Calculated properties

When a Pca2_1 HfO2 (010) slab in vacuum (6 cation layers) (polar axis: c, surface substitution: one O by 2 F, substitutions per face: 1, cell area: 26 Å²) is calculated with LDA on r2SCAN+rVV10 geometries (remark: not checked against measurements), the surface energy per unit area (mean of both faces, relative to the crystal and free HF and H2O at 0 K) is 0.51 J/m2, the relative energy (references: monoclinic P21/c bulk, free HF and free H2O, 0 K) is 188.1 meV per cation, the E_rel of the parent crystal (reference: bulk monoclinic P21/c) is 48.6 meV per cation, the reaction energy relative to the bare film per O replaced by 2 F, consuming HF and releasing H2O (negative if favorable) is -2.664 eV and the magnitude of the vacuum potential step across the slab is 0.01 eV.